First-principles data

We ran SCAN on Ba replacing Rb (4-fold site) in Rb2PdO2 (space group Cmc21, No. 36) (substitution level 1/12) (remark: doubtful: it includes the strain energy of another functional's geometry) and found that its ΔE_sub is -0.83 eV. We ran WC on Hg replacing In (site 2 of 2) in NaScIn2Cl6 (space group R3, No. 146) (substitution level 1/8) (remark: doubtful: it includes the strain energy of another functional's geometry) and found that its ΔE_sub is 1.49 eV. We ran DFT-HSE06 on S replacing O (next to 2 Pt) in Ca2PtO4 (space group Pbam, No. 55) (substitution level 1/16) and found that its ΔE_sub is 1.59 eV. When Ru replacing Bi in skippenite (Bi2Se2Te) (space group R-3m, No. 166) (substitution level 1/14) is calculated with DFT-HSE06 (remark: doubtful: it includes the strain energy of another functional's geometry), the ΔE_sub is 0.88 eV.